First-principles data

According to RPBE, a threefold-coordinated Ga with a dangling bond, bonded to two As and one O, near the interface of Al<sub>2</sub>O<sub>3</sub> on the cation-terminated In<sub>0.5</sub>Ga<sub>0.5</sub>As(001) surface (0.5 Å into the In0.5Ga0.5As from interface 2, the lower cation-terminated (001) face of In0.5Ga0.5As against Al2O3, total charge 0, reaction: among the atoms of Ga-H + H′2, a step that breaks In-H and H-H and forms Ga-H, In-O and H-H) (remark: one path at one site in one model; not checked against measurements) has an energy of the final state relative to the neutral passivated site alone and H2 in the gas of 0.51 eV.